First-principles data

Q: What does AMSET without the carriers' screening of phonons (r²SCAN's bands fitted to HSE06's, with spin-orbit coupling) give for ordered MgSn₀.₅Si₀.₅P₂ (I-4, no. 82)?
A: The share of polar phonons in the pure crystal's scattering of holes at 900 K is 82 %, the ratio of the best axis's peak power factor with holes at 900 K by AMSET to the worst axis's at that doping is 1.3, the peak power factor with holes at 900 K by AMSET along the best axis is 28.3 μW/(cm K²), the conductivity with 10¹⁹ holes per cm³ at 900 K by AMSET is 11 S/cm and the mobility with 10¹⁹ holes per cm³ at 900 K by AMSET is 7 cm²/(V s).

Q: What does AMSET without the carriers' screening of phonons (r²SCAN's bands fitted to HSE06's, with spin-orbit coupling) give for LaPaS₄ (R-3m, no. 166)?
A: The share of polar phonons in the pure crystal's scattering of holes at 900 K is 89 %, the ratio of the best axis's peak power factor with holes at 900 K by AMSET to the worst axis's at that doping is 1.1, the peak power factor with holes at 900 K by AMSET along the best axis is 15.7 μW/(cm K²), the conductivity with 10¹⁹ holes per cm³ at 900 K by AMSET is 3 S/cm and the mobility with 10¹⁹ holes per cm³ at 900 K by AMSET is 2 cm²/(V s).

Q: What does AMSET without the carriers' screening of phonons (r²SCAN's bands fitted to HSE06's, with spin-orbit coupling) give for barium indium tantalate (Fm-3m, no. 225)?
A: The share of polar phonons in the pure crystal's scattering of holes at 900 K is 98 %, the ratio of the best axis's peak power factor with holes at 900 K by AMSET to the worst axis's at that doping is 1.0, the peak power factor with holes at 900 K by AMSET along the best axis is 6.7 μW/(cm K²), the conductivity with 10¹⁹ holes per cm³ at 900 K by AMSET is 1 S/cm and the mobility with 10¹⁹ holes per cm³ at 900 K by AMSET is 1 cm²/(V s).

Task: estimate the AMSET without the carriers' screening of phonons (r²SCAN's bands fitted to HSE06's, with spin-orbit coupling) result for La2GeCl2 (P-3m1).
Answer: share of polar phonons in the pure crystal's scattering of holes at 900 K 93 %, ratio of the best axis's peak power factor with holes at 900 K by AMSET to the worst axis's at that doping 39.0, peak power factor with holes at 900 K by AMSET along the best axis 16.1 μW/(cm K²), conductivity with 10¹⁹ holes per cm³ at 900 K by AMSET 4 S/cm and mobility with 10¹⁹ holes per cm³ at 900 K by AMSET 2 cm²/(V s)

Task: estimate the AMSET without the carriers' screening of phonons (r²SCAN's bands fitted to HSE06's, with spin-orbit coupling) result for S₂SeZn₃ (Cc, no. 9).
Answer: share of polar phonons in the pure crystal's scattering of holes at 900 K 94 %, ratio of the best axis's peak power factor with holes at 900 K by AMSET to the worst axis's at that doping 1.3, peak power factor with holes at 900 K by AMSET along the best axis 17.1 μW/(cm K²), conductivity with 10¹⁹ holes per cm³ at 900 K by AMSET 9 S/cm and mobility with 10¹⁹ holes per cm³ at 900 K by AMSET 6 cm²/(V s)

Q: What does AMSET without the carriers' screening of phonons (r²SCAN's bands fitted to HSE06's, with spin-orbit coupling) give for ordered ZnTe₀.₅Se₀.₅ (R3m, no. 160)?
A: The share of polar phonons in the pure crystal's scattering of holes at 900 K is 93 %, the ratio of the best axis's peak power factor with holes at 900 K by AMSET to the worst axis's at that doping is 4.4, the peak power factor with holes at 900 K by AMSET along the best axis is 11.4 μW/(cm K²), the conductivity with 10¹⁹ holes per cm³ at 900 K by AMSET is 28 S/cm and the mobility with 10¹⁹ holes per cm³ at 900 K by AMSET is 17 cm²/(V s).